{"formula": "RbCsSbF5", "sg": "Amm2", "case": "+0.8% biaxial strain in the (100) plane", "xc": "PBEsol", "lowest zone-center optical phonon frequency (negative if imaginary) [1/cm]": 20.32, "average electronic part of the relative permittivity": 2.451, "n_∞ (orientational average)": 1.565}
{"formula": "TiNb6Ga", "sg": "Amm2", "xc": "PBEsol", "lowest zone-center optical phonon frequency (negative if imaginary) [1/cm]": 61.75, "dimensionless electron–phonon coupling λ_el-ph": 1.008, "electron MFP at 300 K [nm]": 2.161}
{"formula": "Hg2MgSe2Te", "sg": "Imm2", "xc": "N12", "lowest zone-center optical phonon frequency (negative if imaginary) [1/cm]": 19.57}
{"formula": "ScSbSe", "sg": "I4/mmm", "xc": "HISS", "lowest zone-center optical phonon frequency (negative if imaginary) [1/cm]": -166.0}
{"formula": "VRuHfSi2", "sg": "I-4m2", "xc": "PBEsol", "lowest zone-center optical phonon frequency (negative if imaginary) [1/cm]": 85.13}
{"formula": "Lu2Ba3O6", "sg": "I4/mmm", "xc": "MACE-MPA-0 (machine-learned potential)", "lowest zone-center optical phonon frequency (negative if imaginary) [1/cm]": 47.03}
{"formula": "La2SrS2H4", "sg": "I4/mmm", "case": "on the lattice of SrAc2S2H4", "xc": "HSE06", "lowest zone-center optical phonon frequency (negative if imaginary) [1/cm]": 68.32}
{"formula": "Al9Mo2Nb", "sg": "Fmmm", "xc": "HSE06", "lowest zone-center optical phonon frequency (negative if imaginary) [1/cm]": -132.2}
{"formula": "ZnCu2SiSe2Te2", "sg": "Fmm2", "case": "-2% uniaxial strain along [001]", "xc": "PBEsol", "lowest zone-center optical phonon frequency (negative if imaginary) [1/cm]": 49.36}
{"formula": "ZnBa2", "sg": "Amm2", "xc": "PBEsol", "lowest zone-center optical phonon frequency (negative if imaginary) [1/cm]": 52.23}
{"formula": "Ti3S5Se", "sg": "Cm", "case": "on the lattice of Ge3S5Se", "xc": "rVV10", "lowest zone-center optical phonon frequency (negative if imaginary) [1/cm]": 25.59}
{"formula": "Sr2Ba2P2O", "sg": "I4/mmm", "case": "-1% biaxial strain in the (001) plane", "xc": "SevenNet-0+D3(BJ) (machine-learned potential)", "lowest zone-center optical phonon frequency (negative if imaginary) [1/cm]": 52.98}
{"formula": "ordered In0.5Al0.5S", "sg": "C2/m", "xc": "HSE06", "lowest zone-center optical phonon frequency (negative if imaginary) [1/cm]": 48.03}
{"formula": "Zn6MgS7", "sg": "R3m", "xc": "r2SCAN", "lowest zone-center optical phonon frequency (negative if imaginary) [1/cm]": 34.75, "directionally averaged lattice thermal conductivity κ_L at 300 K [W/mK]": 19.82, "lattice thermal conductivity κ_⊥ (normal to c) at 300 K [W/mK]": 21.50, "direction-averaged lattice contribution to the thermal conductivity at 300 K with every element isotopically pure [W/mK]": 20.95}
{"formula": "Al2Pd", "sg": "Fm-3m", "case": "+3.6% biaxial strain in the (001) plane, other dimensions held", "xc": "optPBE-vdW", "lowest zone-center optical phonon frequency (negative if imaginary) [1/cm]": 192.6}
{"formula": "Al2HgSe4", "sg": "P-42m", "xc": "PBEsol", "lowest zone-center optical phonon frequency (negative if imaginary) [1/cm]": 47.48}